First-principles data

Formula & Symmetry & Method & Remark & Result \\
\hline
CdBe3SeTe3 & R3m & DFT (r2SCAN) & - & calculated smallest direct gap 1.397 eV \\
HfZr3Si4 & Pm & DFT (PBEsol) & without LO-TO splitting & highest zone-center phonon 406 cm⁻¹ \\